DFT results

| Formula | Symmetry | Case | Method | Remark | Result |
|---|---|---|---|---|---|
| wurtzite GaN with 4.17% Fe on the cation sublattice | - | stress-free, Ga46Fe2N48 SQS supercell, one configuration | GGA-PBEsol | not checked against measurements | static dielectric constant perpendicular to c at fixed strain 10.51; static dielectric tensor component ε_33 at fixed strain 11.65 |
| cubic calcium oxide CaO | Fm-3m | cleavage on the (100) plane, cleaved between atomic layers 2.40 Å apart, each surface terminated by both Ca and O | r²SCAN | on a k-mesh that may miss the band edges | calculated E_g (rigid opening δ = 1.4 Å) 3.79 eV; calculated E_g (rigid opening δ = 1.9 Å) 3.39 eV; calculated E_g (rigid opening δ = 2.6 Å) 3.11 eV; calculated E_g (rigid opening δ = 3.6 Å) 3.04 eV |
| amorphous GaZnO_x (Ga/Zn = 1/5) | - | O atom (bonded to 2 Ga and 1 Zn; 3.48 Å from the defect) at interstitial H (charge +1; as a hydroxyl; nearest metals Zn at 2.3 Å, Zn at 2.4 Å, Zn at 2.4 Å, Ga at 2.6 Å and Zn at 3.1 Å) | LAK on r²SCAN geometries | such values missed their lab check; a learned potential made the glass; includes a lasting rearrangement of the glass | C_Q (e²qQ/h) of ¹⁷O 4.54 MHz |
| amorphous InZnO_x (In/Zn = 1/1) | - | O atom (bonded to 4 In; 3.98 Å from the defect) at an O vacancy (charge 0; the missing O was bonded to 1 In and 3 Zn; nearest metals In at 1.9 Å, Zn at 2.0 Å, Zn at 2.3 Å, Zn at 2.4 Å and In at 2.9 Å) | r²SCAN | such values missed their lab check; a learned potential made the glass; it may ionize in a larger cell | C_Q (e²qQ/h) of ¹⁷O 2.45 MHz; quadrupole asymmetry parameter η 0.64 |
| monoclinic HfO2 | P21/c | defect pair of an In-on-Hf substitution and a Sn-on-Hf substitution, charge 0, spin 1/2, about C1 symmetry, nucleus: Hf with 7 O at 2.03 to 2.21 Å, 2.14 Å from the atom with the most spin | PBEsol on HSE06 geometries | a lower, rearranged state exists | net unpaired spin inside the atomic Voronoi polyhedron -0.010 electrons |
| Ni(PF3)2* dissociation to Ni(PF3)* + PF3* on Ni2Al3(10-11)-Al | - | - | optB88-vdW//rev-vdW-DF2 | the same calculation in rev-vdW-DF2 missed its lab check | E_a from the adsorbed reactant 1.08 eV |
| a-InGaZnO (In:Ga:Zn = 1:4:1) | - | O atom (neighbours Ga at 1.83 Å (which has 5 O), Ga at 1.85 Å (5 O), In at 2.35 Å (7 O)), melt-quench model no. 5, without defects | r²SCAN ΔSCF | not checked against measurements; a learned potential made the glass | O 1s BE shift vs. mean O BE of the defect-free film -0.76 eV |
| amorphous Ta2O5 surface with an OH density of 4.7 nm⁻² | - | reaction O-Zr(NEtMe)3* + H2O → O-Zr(NEtMe)2(OH)* + HNEtMe (co-reactant's ligand exchange; following O-H* + Zr(NEtMe)4 → O-Zr(NEtMe)3* + HNEtMe; the grafted Zr is bonded to one O and one OH of the surface), 1.27 nm² simulation cell | HSE06-D3(BJ)//r²SCAN+rVV10 | r2SCAN+rVV10 missed its lab check on barriers; a barrierless path may exist; a higher saddle may lie on the way; a lower path may exist; one patch of a glass that a learned potential made; other bonds change too; the path ends above the lowest product, and the step's own rise may be far lower; the saddle covers only a later part of the step | energetic span δE, max(E_j − E_i) with state j after state i, desorption included 0.99 eV |
| MoSi2 | I4/mmm | cleavage through a sheet of interstitial O in the (001) plane, C11b structure, 2.44 O per nm² or 1 per 4 primitive cells of the plane, neutral cell, cut between atomic planes 1.33 Å apart, with Si outermost on both sides | r²SCAN | - | rigid-body separation energy E_sep at a crack opening of 0.25 Å 0.335 J/m²; rigid-body separation energy E_sep at a crack opening of 0.45 Å 0.871 J/m²; rigid-body separation energy E_sep at a crack opening of 0.56 Å 1.197 J/m²; rigid-body separation energy E_sep at a crack opening of 0.65 Å 1.464 J/m²; rigid-body separation energy E_sep at a crack opening of 0.9 Å 2.171 J/m²; rigid-body separation energy E_sep at a crack opening of 1.4 Å 3.227 J/m² |
| diamond (Fd-3m) with Si on 3.12% of the C sites (5.5×10²¹ cm⁻³) | - | periodic array of neutral dopants, at the undoped r2SCAN lattice, no spin-orbit coupling | r²SCAN | not checked against measurements | CB velocity ratio (doped/undoped, corrected for zone folding, at the E_F expected for 1 e⁻ per dopant) 0.98; unfolded conduction band (CB) weight at the Fermi level for an electron density equal to the dopant density 89 %; Si-projected weight of the conduction band at the E_F expected for one electron per dopant 8.7 %; conduction-band character from the original atom on the dopant site before substitution, at the one-electron-per-dopant Fermi level 3.1 % |
| Ni diffusion along the coincidence interface of Rh(111) with β-Si3N4(0001) | - | matched at 25:3 surface cells, rotated by 30°, Si3N4 strained by 2% and 2% | GGA-PBEsol | the same calculation in r2SCAN missed its lab check; an idealized interface | activation energy for migration of the Ni–vacancy pair on Rh sites along [-101] 2.18 eV; activation energy for migration of the Ni–vacancy pair on Rh sites along [1-21] 2.18 eV; nickel interstitial or interstitialcy migration barrier in the [-101] direction 2.21 eV; nickel interstitial or interstitialcy migration barrier in the [1-21] direction 2.21 eV |
| vapor-phase ligand metathesis of SiH3N(CH3)2 with SiCl(CH3)3 giving SiH2ClN(CH3)2 and SiH(CH3)3 | - | - | PBE0-D3(BJ)//ωB97X-D3(BJ) | not checked against measurements | enthalpy of reaction at 298 K 0.8 kJ/mol |
| cubic Nb | Im-3m | free-standing 1.17 nm thick (110) film, 5 atomic layers thick, top surface covered by an ordered hydrogen overlayer at 6.4 atoms nm⁻², T = 300 K, current ∥ [001] | r²SCAN | not checked against measurements | ballistic conductance per unit width at E − E_F = -0.2 eV 24.2 G₀/nm; ballistic conductance per unit width at E − E_F = -0.1 eV 22.7 G₀/nm; ballistic conductance per unit width at E − E_F = +0.1 eV 21.3 G₀/nm; ballistic conductance per unit width at E − E_F = +0.2 eV 20.5 G₀/nm |
| reactant complex of the gas-phase abstraction Ru(CH2CHCHCH2)(PhEt) + NH2 → Ru(cyclo[C(CH2CH2)CHCHCHCHCH])(CH2CHCHCH2) + NH3 | - | doublet; PhEt: ethylbenzene | ωB97X-D3(BJ) | - | carbon–hydrogen distance for the bond that the reaction cleaves 1.10 Å; Mayer bond order of the C–H bond broken in the reaction 0.97; nitrogen–hydrogen distance for the bond that the reaction forms 2.89 Å; bond order (Mayer) of the N–H bond formed on going from reactants to products 0.00 |
| amorphous In-Ga-Zn oxide (In:Ga:Zn = 10:1:1) | - | O atom (bonded to 4 In; 2.80 Å from the defect) at an O vacancy (charge 0; the missing O was bonded to 4 In; nearest metals In at 1.8 Å, In at 2.0 Å, In at 2.4 Å, In at 2.7 Å and In at 3.9 Å) | HSE06 on r²SCAN geometries | such values missed their lab check; a learned potential made the glass | C_Q (e²qQ/h) of ¹⁷O -2.52 MHz |
| tetragonal titanium nitride Ti2N | P42/mnm | Cl_i migration, Cl on the N site with that atom kicked out in the ground state, along the fastest diffusion direction, [001], HCl and H2 at 1 bar each, assuming a dilute solution and no compound formation | r²SCAN+rVV10 + harmonic transition-state theory on rescaled r²SCAN geometries and vibrations | not checked against measurements; the lowest interstitial has a host atom off its site, which may take a high barrier to reach; in the undisturbed crystal it would dissolve less, bind to vacancies more strongly and perhaps move faster; one saddle of the network is mostly a move of host atoms, with an assumed prefactor; reaching this path from the most stable site may cost more | log₁₀[Φ/(atoms m⁻¹ s⁻¹)] at 100 °C -18.6; log₁₀[Φ/(atoms m⁻¹ s⁻¹)] at 400 °C -2.9; log₁₀[Φ/(atoms m⁻¹ s⁻¹)] at 800 °C 4.4 |
| reaction Al(acac)Cl* → Al(acac)* + Cl* on Al-terminated NiAl(100) | - | acac: acetylacetonate | harmonic transition-state theory on RPBE//rev-vdW-DF2 | an earlier saddle may be higher | lg(k_fwd/s⁻¹) at 200 °C 4.1; lg(k_fwd/s⁻¹) at 300 °C 5.7; lg(k_fwd/s⁻¹) at 400 °C 6.8; log₁₀(k_−1/s⁻¹), reverse step, per site with θ = 1 for each reacting adsorbate, T = 300 °C 9.9 |
| single gold atom on the (110) face of copper | - | - | r²SCAN+rVV10 | - | nearest-neighbour distance to Cu at the saddle point for the most facile hop 2.43 Å; h_TS of the easiest hop (zero at the clean surface's outermost atom) 1.32 Å; q_Bader at the saddle point of the easiest hop -0.39 e; magnitude of the adatom's Hirshfeld spin moment at the transition state of the lowest-barrier hop 0.00 μ_B |
| B3 AlAs | - | Cr-on-Al substitution, spin state with total moment 3 μB for defect charge 0 and 4 μB for defect charge -1 | HISS | from an extrapolated curve; such barriers missed their lab check, and real ones can be far lower | classical hole capture barrier at charge -1 from the configuration coordinate diagram 0.73 eV |
| the reaction SiHCl3* → SiHCl2* + Cl* on Co/Si-terminated CoSi(100) precovered with 8.5 Cl per nm² | - | 1.17 nm² cell | optB88-vdW//rev-vdW-DF2 | not checked against measurements; the surface itself rearranges; the layer rearranges into a higher form than its reference, and a lower one may exist | surface reaction energy ΔE, each adsorbate in its own cell 2.22 eV |
| AlN | P63mc | interstitial N at the threading screw (c-type) dislocation, Burgers vector [0001], line along [0001], lowest core structure found, one defect per 10.0 Å of line | HSE06 on r²SCAN geometries | the same calculation in r2SCAN missed its lab check in Si | E_b to the dislocation (E_b > 0 attractive), E_F − E_VBM = 1.8 eV 5.24 eV; E_b to the dislocation (E_b > 0 attractive), E_F − E_VBM = 3.94 eV 5.00 eV |
| polar orthorhombic (Pca21) ZrO2 with In on 6.25% of the cation sites and compensating vacancies on 1.56% of the O sites | - | (111) film at -2% biaxial strain, one quasi-random Zr30In2O63 cell, uniform polarization reversal with oxygen crossing the cation planes, through Pbcm | r²SCAN+rVV10 | not checked against measurements | polarization switching barrier 129.2 meV per formula unit; ΔE between final and initial polarization states, E_final − E_initial, with dopants kept on their original sites 8.0 meV per formula unit; P_sp (half the switching charge along c) 66.2 μC/cm2; out-of-plane spontaneous polarization 39.5 μC/cm2 |
| amorphous InZnO_x (In/Zn = 2/1) | - | In atom (neighbours O at 2.08, 2.15, 2.19, 2.25 and 2.61 Å; H at 1.82 Å; nearest metal In at 3.04 Å; 1.82 Å from the defect) at interstitial H (charge -1; as H on metal; nearest metals In at 1.8 Å, In at 1.9 Å, Zn at 2.6 Å, In at 3.2 Å and Zn at 3.5 Å) | HSE06 ΔSCF on r²SCAN geometries | not checked against measurements; a learned potential made the glass; usually not the lowest form at this charge; without the cell's charged background, about 0.2 eV higher per unit of positive charge | In 3d BE shift vs. mean In BE of the defect-free film 0.09 eV |
| cubic CeO2 | - | Ca-on-Ce substitution | r²SCAN with HSE06 band edges | such peaks were too low in GaN | free-to-bound emission peak (radiative electron capture, initial q = +1) 1.79 eV |
| a single Ti adatom on monolayer 1T-ZrS2 | - | - | transition-state theory on rev-vdW-DF2 with r²SCAN+rVV10's prefactor | the same calculation in r2SCAN+rVV10 missed its lab check on barriers; assumes that the spin changes freely along the path | hopping rate per path in the easiest direction at 25 °C 4.2e-07 s⁻¹; hopping rate per path in the easiest direction at 100 °C 0.0031 s⁻¹; hopping rate per path in the easiest direction at 250 °C 78 s⁻¹; hopping rate per path in the easiest direction at 400 °C 22000 s⁻¹ |
| hexagonal Ti | P63/mmc | free-standing 0.45 nm thick (10-11) film, conduction along [11-2-3] at 300 K, 4 layers of atoms, each face ending in Ti and cut 0.37 Å above the layer beneath | PBEsol on rescaled r²SCAN geometries | not checked against measurements; very sensitive to the Fermi level | ballistic conductance divided by width (G_b/W) 1.86 G₀/nm; Sharvin conductance per unit cross section G_Sh/A 0.327 ×10¹⁵ S/m²; ballistic conductance per area normalized to the bulk value 0.458; conductivity ratio σ/σ_bulk assuming equal, constant relaxation times 0.414; proportion of the ballistic conductance G_bal in the spin channel with the higher transmission 50 % |
| In at an W site in a-Ta40W35Si25 | - | averaged over sites | r²SCAN | not checked against measurements; a learned potential made the glass; only 2 sites gave a value | ΔE_sub, reference: bulk In, bulk W 1.27 eV |
| pristine wurtzite ZnO(10-10) | - | Si atom (in Cl3Si; bonded to 3 Cl, and to O of the surface) of the adsorbed product of the step Si2Cl6 → SiCl3* + SiCl3* (SiCl3 = trichlorosilyl), surface concentration Γ = 0.75 nm⁻² | r²SCAN on r²SCAN+rVV10 geometries | the product may have lower forms | Bader effective charge of silicon in the ground state 2.98 e; Q_Bader of Si (final state, incl. core-hole charge) 2.62 e; ΔN_Bader of the adsorbate (core-hole state minus ground state, overestimates charge transfer) 0.31 |
| wurtzite-type Al0.67Sc0.33N(0001) capacitor with Ti-terminated TiN(111) electrodes at zero bias | - | 8 cation planes, ordered alloy, zigzag minority-cation chains, rock-salt TiN matched to film, abrupt, single domain, Mo-for-metal swap in the first electrode plane at the top interface, polarized toward the top interface | PBEsol on r²SCAN+rVV10 geometries | not checked against measurements; the electrode is strained by up to 5.6% | change in the top-interface n-type Schottky barrier height relative to the unmodified interface -0.11 eV |
| Ni(111)/w-Al0.75Y0.25N(0001)/Ni(111) capacitor in short circuit | - | 8 cation monolayers, ordered supercell with zigzag chains of the less abundant cation, fcc Ni strained to match the film in-plane, atomically abrupt single-domain model, interface at the tail of P | r²SCAN+rVV10 | not checked against measurements | area-normalised count of contacts from film yttrium to electrode nickel 10.7 per nm²; shortest contact distance between film Y and electrode Ni atoms 2.73 Å; mean contact distance between the film's yttrium and the electrode's nickel atoms 3.05 Å |
| a shorted capacitor of wurtzite Al0.67Sc0.33N (0001) between Mo(110) electrodes | - | 8 cation planes thick, ordered alloy with zigzag chains of the rarer cation, bcc Mo strained to fit the film, single domain, with Mg in place of all the outermost cations at its top interface, polarized toward the top interface, planes counted from the interface that the polarization points away from | r²SCAN+rVV10 | not checked against measurements; an interface reacted | electronic density of states D(E_F) in cation layer 7 0.019 per eV per cation; electronic density of states D(E_F) in cation layer 8 0.024 per eV per cation |
| gaseous CoCp(CO)(OH2)⁺ | - | doublet, cation of: aqua(carbonyl)(cyclopentadienyl)cobalt | ωB97X-D3(BJ) | - | Hirshfeld spin population on the carbonyl ligand 0.00; Hirshfeld spin population of the water ligand 0.02 |